First-principles data

Q: What does OFR2 give for V4PS8 (F-43m)?
A: The density of states within about 0.4 eV of the Fermi level is 0.502 states/eV per atom, the spin polarisation near the Fermi level is -28.71 % and the largest spin moment on one atom is 0.859 μB.